Computed values

the reaction CH3* → CH2* + H* on Ir(111) by harmonic transition-state theory on RPBE//rev-vdW-DF2 => log10(k1/s⁻¹), forward step, T = 200 °C 8.2, log10(k1/s⁻¹), forward step, T = 300 °C 8.9, log10(k1/s⁻¹), forward step, T = 400 °C 9.3, log10 of the reverse rate constant in s⁻¹ at 300 °C, per site at unit coverages 9.3
gaseous AsH2(OEt), name: ethoxyarsine by B2GP-PLYP-D3(BJ)//ωB97X-D3(BJ) (remark: not checked against measurements; the ion is at best metastable) => adiabatic electron affinity -0.40 eV, VDE of the anion 0.73 eV
monoclinic (P21/c) Hf0.5Zr0.5O2 with Ga on 6.25% of the cation sites and compensating vacancies on 1.56% of the O sites, clamped to the polar phase's (111) plane at +3% biaxial strain, in its own lowest orientation, one quasi-random Hf15Zr15Ga2O63 cell by r²SCAN+rVV10 => average effective coordination number of Ga 5.1, mean bond length around Ga 1.993 Å, average effective coordination number of Hf 6.6, mean bond length around Hf 2.125 Å, average effective coordination number of Zr 6.5, mean bond length around Zr 2.135 Å
bare Ag(111), ordered monolayer of the carboxylic acid C9H18O2 (R-COOH → RCOO* + ½ H2, R = octyl), 5.56 molecules per nm², 2 per cell by optB88-vdW on rev-vdW-DF2 geometries (remark: this kind of calculation missed its lab check; such changes were mostly too negative; noisy by about 0.05 eV) => overlayer-induced change in work function ΔW -0.27 eV
gas-phase reaction Si(CH3)2(N(CH3)2)2 + Si(OCH3)(OSiH3)3 → Si(CH3)2(N(CH3)2)(OSi(OSiH3)3) + N(CH3)3, second reactant: a molecular model of a methoxy group; surface modeled: silica by PW6B95-D3(BJ)//ωB97X-D3(BJ) (remark: not checked against measurements) => activation enthalpy ΔH‡ at 298 K for the singlet pathway from isolated reactants 253.1 kJ/mol
reaction InF(NH2)(g) + e⁻ → InF(g) + NH2⁻(g) by r²SCAN-D4//ωB97X-D3(BJ) (remark: not checked against measurements) => thermochemical onset at 0 K 0.35 eV
hydroxylated monoclinic ZrO2(-111) surface (4.5 bridging OH/nm²), N atom (in C9H24HfN3; bonded to 2 C and Hf) of the adsorbed product of the step O-H* + Hf(NEtMe)4 → O-Hf(NEtMe)3* + HNEtMe, coverage 0.75 × 10¹⁴ cm⁻² by HSE06 ΔSCF on r²SCAN+rVV10 geometries (remark: its lab check passed, but had no case like this; the product may have lower forms) => N 1s XPS binding energy referred to the vacuum level of the surface before adsorption and calibrated to a single measured peak 402.12 eV
gas-phase reaction SiMe3(CH2Ph) → SiMe3 + CH2Ph by ωB97M(2)//PBE0-D3(BJ) => bond dissociation energy at 298 K (as an enthalpy) 344.2 kJ/mol
OH-terminated m-HfO2(-111) (terminal OH: 2.3 nm⁻², bridging OH: 2.3 nm⁻²), N atom (bonded to 2 C and Si; accepting an H bond from O) of intact adsorbed SiMe2(NMe2)2, coverage 0.76 × 10¹⁴ cm⁻² by r²SCAN ΔSCF on r²SCAN+rVV10 geometries (remark: not checked against measurements) => N 1s CLS (ref.: N bonded to 2 C and 1 Si in BDMADMS gas) 0.16 eV, N 1s core-level shift in the initial-state approximation, referenced to N bonded to 2 C and Si in gaseous Me2Si(NMe2)2 1.21 eV, screening contribution to ΔBE(N 1s) relative to N bonded to 2 C and Si in gaseous (CH3)2Si[N(CH3)2]2 -1.05 eV
bare Ru(0001) surface, tetrakis(dimethylamido)hafnium adsorbed on a full inhibitor layer of benzenethiol (bound by PhSH → C6H5* + S* + ½ H2; 1.9 per nm²), A = 1.57 nm², P = 10 Pa by transition-state theory on r²SCAN+rVV10 (remark: not checked against measurements; with estimated vibrations) => log10(θ) at adsorption-desorption equilibrium for the intact molecule, 250 °C, reactions ignored -7.2
H-terminated 4H-SiC(000-1), neutral As atom on Si's site, cell area 0.98 nm² by HSE06-D3(BJ)//r²SCAN+rVV10 (remark: a state is metallic, and so sensitive to the k-mesh; its electronic state is in doubt; its k-points omit Γ, so the gap may be too wide) => calculated gap of the thin slab with its surface states (with As in the fourth atomic layer) 0.00 eV, calculated gap of the thin slab with its surface states (with As in the sixth atomic layer) 0.00 eV
4H-SiC in P63mc, interstitial W, 4H polytype, charge +3, spin 1/2, about Cs symmetry, nucleus: C with 4 Si at 1.89 to 2.04 Å and 1 W at 2.17 Å, 2.17 Å from the atom with the most spin, mean of 2 alike by r²SCAN on HSE06 geometries => spin-up minus spin-down electron count in the atom's Voronoi cell 0.058 electrons
bare RuAl(110) surface, C atom (bonded to H and 2 C, and to Ru of the surface) of intact adsorbed acetylacetone (enol), coverage 1.00 × 10¹⁴ cm⁻² by RPBE ΔSCF on r²SCAN+rVV10 geometries (remark: its lab check passed, but had no case like this) => BE(C 1s) relative to the Fermi edge with single-line experimental calibration 284.30 eV
boron-doped wurtzite Al0.75Sc0.25N (8.33% of cation sites), film orientation (0001), +3% biaxial strain, Al32Sc12B4N48 simulation cell, one quasi-random structure by r2SCAN (remark: not checked against measurements) => clamped static relative permittivity perpendicular to the c axis 10.15, static dielectric constant along c at fixed strain 14.17
bare Rh(111), aniline adsorbed, 0.99 nm² cell, gas at 10 Pa by transition-state theory on rev-vdW-DF2//r²SCAN+rVV10 (remark: this method missed its lab check on desorption; its electronic state is in doubt; r2SCAN+rVV10's magnetism here may be an artefact) => log10(θ) at adsorption-desorption equilibrium for the intact molecule, 250 °C, reactions ignored 0.0
alpha-GaN, interstitial F next to P incorporated on the N sublattice (F_i–P_N), charge 0, spin 1/2, about Cs symmetry, nucleus: F with 1 P at 2.07 Å, 3 Ga at 2.08 to 2.11 Å and 2 N at 2.36 Å, part of the defect, 2.07 Å from the atom with the most spin by r²SCAN on HSE06 geometries (remark: this charge is never the stable one; in a test radical the isotropic part was over 25% off the all-electron value) => a_iso(¹⁹F) 583 MHz, ¹⁹F axial hyperfine parameter (A∥ − a_iso)/2 252 MHz
zinc-blende Si0.5Ge0.5 in No. 216, Pd incorporated on the Si sublattice (PdSi), ordered alloy, total magnetic moment 1 μB for q = +1 and 0 μB for q = 0 by HISS (remark: the same atoms are lower as another defect; the spin is unsure; a lower electronic state was found; such values missed their lab check) => vertical optical emission energy, conduction band to defect, charge +1 before capture 0.76 eV, vertical excitation energy from the defect level to the CBM, initial charge state 0 1.16 eV, vertical emission energy for radiative capture of a hole by the defect in charge state 0 0.19 eV, vertical photoionisation energy for hole release from charge state +1 0.59 eV
Ni substituting for Si at the (110) twin boundary in MnP-type NiSi, one antisite atom per 0.68 nm² by PBEsol (remark: not checked against measurements; the fracture surfaces are metastable) => Rice-Wang change in work of separation per antisite atom, with the antisite atom left at its as-cleaved site (negative = embrittling) 0.33 eV
diamond cubic Si in No. 227, interstitial O next to interstitial F (O_i–F_i), charge +1, C1 but nearly Cs symmetry, local vibrational mode: the 3rd highest of 3, mainly a stretch of Si-F by r2SCAN => isotopic shift Δν in the harmonic approximation (³⁰Si relative to ²⁸Si at a site 1.61 Å from the O of the defect) -4.9 cm⁻¹
reaction Cu(P(CH3)3)(acac)* → Cu(CH3C(O)CHC(CH2)O)(P(CH3)3)* + H* on Al-terminated θ-CuAl2(001), acac: acetylacetonate by harmonic transition-state theory on rev-vdW-DF2 (remark: this method missed its lab check on barriers; a reactant or product has no intact minimum) => log10 of the fraction of gas-phase collisions with the surface that lead to reaction at 300 °C 0.0
the gas-phase reaction RhF6 → RhF5 + F by r²SCAN+rVV10//PBE0-D3(BJ) (remark: not checked against measurements) => ΔH_rxn at 298 K 275.7 kJ/mol
gaseous Ge(SiCl3)Cl3 by PBE0-D3(BJ) => electric dipole moment 1.57 D, HOMO energy level -8.82 eV, calculated ΔE_HOMO-LUMO 6.76 eV, E_ZPE 28.1 kJ/mol, standard-state entropy at 298 K 468 J/(mol K), harmonic vibrational frequency of the most intense IR band 617 cm⁻¹
pristine W(110), surface W atom (bonded to 2 H and 10 W; 0.1 Å above the adsorbate-free surface's top heavy atom) beside intact adsorbed H2, coverage 0.88 × 10¹⁴ cm⁻² by r²SCAN on r²SCAN+rVV10 geometries (remark: partly dissociated, with a bond stretched by over 18%; at best metastable, as a reacted form is lower) => Bader charge on W in the ground state 0.11 e, final-state partial charge on W from Bader analysis, including the charge of the core hole -0.49 e
non-crystalline InGaZnO4 formed by cooling at 270 kelvin per picosecond, In atom (bonded to 5 O; 3.73 Å from the defect) at an O vacancy holding two H (charge +2; as one H on metal and a hydroxyl; the missing O was bonded to 2 In and 1 Ga; nearest metals Ga at 1.8 Å, In at 2.4 Å, Zn at 2.9 Å, In at 3.0 Å and In at 3.7 Å) by r2SCAN (remark: such values missed their lab check, which had only other elements; a learned potential made the glass) => C_Q(¹¹⁵In) 253 MHz, EFG asymmetry parameter η 0.68